{"compound": "InGaZnO4 in a low-density amorphous state at 5.53 g/cm³", "system": "In atom (bonded to 6 O at 2.07 to 2.48 Å), pristine, quenched model 8", "method": "r2SCAN with semicore states", "remark": "such values missed their lab check, which had only other elements; a learned potential made the glass", "¹¹⁵In NMR quadrupolar coupling parameter C_Q [MHz]": -340}